Computed values

Q: What does HSE06 give for BaAg2AlS4 (I222)?
A: The computed band-gap energy is 0.00 eV.

Q: What does HSE06 give for MgZrZn2 (Amm2)?
A: The computed band-gap energy is 0.00 eV.